First-principles data

Al2PAs [P3m1], -3% uniaxial strain along [0001]; GGA-PBEsol; frequency of the lowest Γ-point optical mode (negative values denote imaginary frequencies) 75.88 1/cm; average high-frequency dielectric constant 8.952